{"compound": "HNEtMe adsorbed on amorphous SiO2 with 4.1 OH per nm²", "system": "coverage 0.69 per nm², intact", "method": "r2SCAN+rVV10", "remark": "one small patch, and a learned potential made the glass; the surface is metastable, as it has a lower form; at best metastable, as a reacted form is lower in r2SCAN+rVV10", "deformation energy of the surface [eV]": 0.52, "deformation energy of the adsorbate [eV]": 0.02, "interaction energy of the deformed adsorbate and surface [eV]": -1.61, "nonlocal dispersion term of the adsorption energy [eV]": -0.35}
{"compound": "solid Al(C3H9As)Cl3 (C3H9As has SMILES C[As](C)C)", "system": "molecular crystal, space group P21/m, 2 formula units per primitive cell, hypothetical packing copied from the Ga analogue", "method": "rev-vdW-DF2", "mean Al-Cl bond length [Å]": 2.146, "mean Al-As bond length [Å]": 2.499, "shortest intermolecular Cl-H contact [Å]": 2.72, "shortest intermolecular Cl-C contact [Å]": 3.64, "shortest intermolecular As-Cl contact [Å]": 3.94, "shortest intermolecular Cl-Al contact [Å]": 4.08}
{"compound": "BuSH adsorbed on bare Si(100), with buckled dimers (p(2×2))", "system": "coverage 0.85 per nm², intact", "method": "ωB97M-V//r2SCAN+rVV10", "remark": "the same calculation in r2SCAN+rVV10 missed its lab check", "adsorption energy (negative if bound) [eV]": -1.62}
{"compound": "amorphous Al2O3 on β-Ga2O3(-201)", "system": "Al atom (bonded to 4 O at 1.75 to 1.83 Å; 4.9 Å into the amorphous Al2O3 from the interface) in a stack", "method": "HSE06 ΔSCF", "remark": "atoms' shifts narrowly missed their lab check; one small model of the interface; the glass has partly ordered; the frozen core made Al's shifts 12% off in test molecules", "core-level Al 2p binding-energy shift (relative to the mean line inside the amorphous Al2O3) [eV]": -0.11}
{"compound": "Ir(111)-(2×2) with 0.25 ML of O in fcc sites", "system": "Cl atom (bonded to Al, and to Ir of the surface) of intact adsorbed AlCl3, coverage 0.98 per nm²", "method": "PBEsol ΔSCF on r2SCAN+rVV10 geometries", "remark": "not checked against measurements", "core-level Cl 2p3/2 binding-energy shift (relative to Cl bonded to Al in gaseous AlCl3, after adding the adsorbate-free surface's work function) [eV]": -2.14}
{"compound": "bare Ru(0001) surface", "system": "reaction APTES → C9H22NO3Si* + H* (by C-H scission; APTES = (3-aminopropyl)triethoxysilane), 1.01 nm² cell, gas at 10 Pa", "method": "transition-state theory on r2SCAN+rVV10", "remark": "this method missed its lab check on sticking probabilities; crowded by its periodic images; with estimated vibrations", "Arrhenius activation energy of the reaction from the adsorbed state (250 °C) [eV]": 0.30, "log10 of the prefactor of the reaction from the adsorbed state in s⁻¹ (250 °C)": 12.6, "log10 of the rate constant of the reaction from the adsorbed state in s⁻¹ (250 °C)": 9.7, "log10 of the reverse rate constant in s⁻¹ (250 °C)": 2.1, "log10 of the reaction probability per collision (250 °C)": 0.0}
{"compound": "deposition of molybdenum on Mo(110) by thermal ALD cycles of MoO₂(CH3COCHCOCH3)2/(CH₃)₂NNH₂", "system": "doses: 10 Pa for 2 s then 100 Pa for 10 s, with 5 s purges, acac: acetylacetonate", "method": "a mean-field microkinetic model on RPBE//rev-vdW-DF2 (worse than guessing on published processes)", "remark": "this model missed its lab check; the model has no sink for the precursor's carbon, so any that stays limits growth; no growth of Mo, with solid Mo2C favoured; that may be false, as this functional puts deposition too far uphill", "net Mo growth per cycle (400 °C) [atoms/nm²]": 0.00}
{"compound": "amorphous InGaZnO4 (cooled at 3 K/ps)", "system": "O atom (neighbours Zn at 2.05 Å (which has 4 O), In at 2.13 Å (5 O), In at 2.18 Å (5 O), In at 2.27 Å (4 O); 2.99 Å from the defect) at an O vacancy (charge +1; the missing O was bonded to 3 In; nearest metals In at 2.1 Å, In at 2.2 Å, In at 2.3 Å, Zn at 2.9 Å and Ga at 3.4 Å)", "method": "HSE06 on r2SCAN geometries", "remark": "not checked against measurements; a learned potential made the glass; this form is never the stable one in HSE06", "isotropic ¹⁷O hyperfine coupling [MHz]": -132, "principal ¹⁷O hyperfine value (smallest in size) [MHz]": -117, "principal ¹⁷O hyperfine value (middle in size) [MHz]": -119, "principal ¹⁷O hyperfine value (largest in size) [MHz]": -159}
{"compound": "polar orthorhombic (Pca21) Hf0.5Zr0.5O2 with La on 6.25% of the cation sites, Ga on 6.25% of the cation sites and compensating vacancies on 3.12% of the O sites", "system": "stress-free, one quasi-random Hf14Zr14La2Ga2O62 cell", "method": "r2SCAN+rVV10", "remark": "not checked against measurements", "mean optical permittivity": 4.82}
{"compound": "amorphous InGaZnO_x (In/Ga/Zn molar ratio 2/1/2)", "system": "O atom (bonded to 1 In, 1 Ga and 1 Zn; to 1 In, 1 Ga and 2 Zn without the defect; 3.30 Å from the defect) at interstitial H (charge +1; as a hydroxyl; nearest metals In at 2.5 Å, Ga at 2.7 Å, In at 2.7 Å, In at 2.9 Å and Ga at 2.9 Å)", "method": "r²SCAN", "remark": "such values missed their lab check; a learned potential made the glass", "quadrupole coupling C_Q of ¹⁷O [MHz]": 4.89, "field-gradient asymmetry η": 0.57}
{"compound": "the transition state of the gas-phase oxidative addition Ru(dmbd)(CO)2 + CH4 → RuH(dmbd)(CH3)(CO)2", "system": "singlet path, step 2 of 2; dmbd: 2,3-dimethylbutadiene", "method": "ωB97X-D3(BJ)", "C-H distance (bond that the reaction breaks) [Å]": 1.66, "C-H Mayer bond order (bond that the reaction breaks)": 0.26, "Ru-C distance (bond that the reaction forms) [Å]": 2.23, "Ru-C Mayer bond order (bond that the reaction forms)": 0.71, "Ru-H distance (bond that the reaction forms) [Å]": 1.59, "Ru-H Mayer bond order (bond that the reaction forms)": 0.64}
{"compound": "a 5-layer stack of MoS2 in AbA CaC AbA BaB AbA stacking", "system": "sites lettered from the bottom, anions in capitals", "method": "rev-vdW-DF2", "remark": "not checked against measurements", "valence band maximum relative to the vacuum above [eV]": -5.553, "conduction band minimum relative to the vacuum above [eV]": -4.609}
{"compound": "copper (Cu)", "space_group": "Fm-3m, No. 225", "system": "freestanding 1.07-nm-thick (100)-oriented thin film, 6 atomic layers, with 7.8 O atoms/nm² adsorbed in an ordered layer on the top face", "method": "RPBE on rescaled r2SCAN geometries", "remark": "not checked against measurements", "adsorption energy per O atom (against ½ O2, negative if bound, without zero-point energy) [eV]": -1.51}
{"compound": "bare m-HfO₂(001) surface", "system": "ordered monolayer of the alcohol C18H38O (R-OH → RO* + H*, R = octadecyl, H* on a surface anion), 2.53 molecules per nm², 2 per cell", "method": "rev-vdW-DF2", "remark": "this kind of calculation missed its lab check; such tilts were far too large", "mean tilt of the tails from the surface normal [degrees]": 64.5}
{"compound": "breaking of the silicon-silicon bond in Si(OH)₃-SiH₃ (a molecular model of silicon) by liquid water", "system": "no further explicit waters, etchant at 1 mol/L, direct path with no adduct", "method": "r2SCAN-D4/SMD//B3LYP-D4", "remark": "this method missed its lab check", "Gibbs energy of the reactant complex relative to the separated reactants (25 °C) [kJ/mol]": 4.4, "Gibbs energy of the transition state relative to the separated reactants (Si-O forms, Si-Si breaks and H transfer, 25 °C) [kJ/mol]": 145.4, "Gibbs energy of the product complex relative to the separated reactants (25 °C) [kJ/mol]": -96.9}
{"compound": "non-crystalline SiBCN with 8 atom % H (represented by Si₂₈B₂₄N₅₄C₈H₁₀)", "system": "reaction B-N + H2 → B-H + H-N of one molecule with one B-N bond, at one 1.4 Å bond picked as typical, with the attacked B bonded to 2 N and 1 C, and the leaving N to 1 H, 1 B and 1 Si at angles of 120° and 123° to the bond, with the molecule beside it, before it reacts", "method": "r2SCAN+rVV10", "remark": "the glass is a bond-switching model", "distance from the attacked B to the leaving N [Å]": 1.40, "distance from the attacked B to the molecule's attacking H [Å]": 3.41, "distance from the molecule's attacking H to the transferred H [Å]": 0.75, "distance from the leaving N to the transferred H [Å]": 2.69}